Computed values

Calculations on an O atom (bonded to 1 In and 2 Zn; 2.81 Å from the defect) at an O vacancy (charge 0; the missing O was bonded to 2 Ga and 1 Zn; nearest metals Ga at 1.7 Å, Ga at 1.8 Å, Zn at 1.9 Å, Zn at 2.9 Å and Zn at 3.6 Å) in low-density a-InGaZnO4 (ρ = 5.24 g/cm³) with DFT (r2SCAN) (remark: not checked against measurements; a learned potential made the glass; with the core hole its sign may differ) yield an initial-state O 1s binding-energy shift (relative to its element's mean in the defect-free film) of -0.01 eV and an initial-state O 1s binding-energy shift (relative to the same atom without the defect) of 0.02 eV.